First-principles data

formula, symmetry, system, theory, remark, result
Sr2Ti2Bi2OF2(100) surface, I4/mmm, t_film = 4.1 Å, LDA, -, surface energy 1.03 J/m²
YRh2B2C(100) surface, I4/mmm, t_film = 7.5 Å, HSE, -, density of states within about 0.2 eV of the Fermi level 0.214 states/eV per atom
CaAu2In2(100) surface, I4/mmm, t_film = 8.6 Å, HISS, doubtful: it includes the strain energy of another functional's geometry, surface energy 0.76 J/m²
YbH2O2Cl, P21/m, "substitutional Hf impurity at the Yb site, with 12.5% hafnium", GGA-PBEsol, -, density of states within about 0.4 eV of the Fermi level 2.434 states/eV per atom
U2SbN2(101) surface, I4/mmm, t_film = 7.3 Å, HISS, -, largest spin moment on one atom 1.577 μB
ordered W0.625Mo0.375(110) surface, P4/mmm, t_film = 6.7 Å, HSE, -, work function 4.86 eV
HfZr2SeSTe4, Cm, -, r2SCAN+D3(BJ), -, mean distance from Se to its 3 nearest neighbours 2.678 Å; mean distance from S to its 3 nearest neighbours 2.559 Å
PoI4, P-1, "Se substituting for I (2-fold site), 1 in 24", r2SCAN+D3(BJ), -, theoretical widest gap near the Fermi level 0.958 eV; theoretical gap between filled and empty levels 0.719 eV
Sc3Pd2PtSn3, P-6, -, r²SCAN, -, density of states within about 0.4 eV of the Fermi level 0.357 states/eV per atom
SrMgSe2, R-3m, -, PBEsol+D3, doubtful, electron effective mass 0.16 electron masses
Ti6ZnTe2(10-10) surface, P-62m, t_film = 12.2 Å, r2SCAN+rVV10+SOC, doubtful: it includes the strain energy of another functional's geometry, surface energy 1.60 J/m²
Zr5BN4, I4/m, -, GGA-PBEsol, -, theoretical band gap 0.00 eV
Sc4Zr5(110) surface, I4/mmm, t_film = 20.2 Å, HSE, -, density of states within about 0.2 eV of the Fermi level 0.974 states/eV per atom
FeCuO(100) surface, P4/nmm, t_film = 11.3 Å, HSE, not the ground state, work function 3.70 eV
Ga3AlN3As, Cm, "substitutional Zn impurity at the Al site (site 1 of 2), 1 in every 4 substituted", PET-OMat-S (machine-learned potential), -, substitution energy 1.75 eV
Ti6GaC(11-20) surface, R-3, t_film = 3.9 Å, GGA-PBEsol, -, surface energy 2.13 J/m²
NbNiCuAl, F-43m, "neutral Nb vacancy, 32-atom cell, from the pure elements", SevenNet-0 (machine-learned potential), -, formation energy 0.13 eV
Rh5Ni, P4/mmm, "(110) surface, 3.8 Å film", GGA-PBEsol, -, density of states within about 0.2 eV of the Fermi level 2.241 states/eV per atom
ZrPt2Si2, P4/nmm, "(100) surface, 5.8 Å film", optPBE-vdW, -, work function 4.82 eV
CdZn5S3Se3, Cm, "substitutional Li impurity at the Zn site (site 3 of 5), 1 in every 15 substituted", PBEsol+D3(BJ), doubtful: it includes the strain energy of another functional's geometry, substitution energy -0.05 eV
MnFe2Co3(010) surface, Cmmm, t_film = 8.0 Å, r²SCAN, -, magnetic moment 2.41 μB per atom
Fe2CoNi3(10-10) surface, P-3m1, t_film = 6.4 Å, GGA-PBEsol, -, work function 4.72 eV
Nb5AlSn2(101) surface, I4/mcm, t_film = 6.9 Å, HISS, -, theoretical band gap 0.00 eV
PtIn2, Fm-3m, "substitutional Mo impurity at the Pt site, 1 in every 8 substituted", PET-OMAD-S (machine-learned potential), -, substitution energy 3.74 eV
In3Al2P5, C2/m, "(010) surface, 5.6 Å film", HSE12+SOC, doubtful: this k-mesh is coarse for a metal, work function 4.73 eV
TiVN(100) surface, P4/nmm, t_film = 7.5 Å, GGA-PBEsol, -, surface energy 2.98 J/m²
VSn3SSe7, Cm, "2D slab, 2-layer", HSE03, -, largest spin moment on one atom 1.414 μB
Y6ScInN8, P2/m, "substitutional P impurity at the N site (site 3 of 4), 1 in every 16 substituted", HSE, -, theoretical widest gap near the Fermi level 1.333 eV; theoretical gap between filled and empty levels 1.333 eV
Ca2RhAl3, R-3m, "neutral Rh vacancy, calculated in a cell of 24 atoms", r2SCAN+SOC, -, density of states within about 0.4 eV of the Fermi level 0.481 states/eV per atom
Ba2AuO2I, R-3m, -, BEEF-vdW, without LO-TO splitting, highest zone-center phonon 530 cm⁻¹
Ru4Pt(10-10) surface, P63/mmc, t_film = 7.0 Å, HSE, -, density of states within about 0.2 eV of the Fermi level 0.743 states/eV per atom
Hf3SiC, Cmcm, "(110) surface, 13.0 Å film", r2SCAN+SOC, -, work function 3.60 eV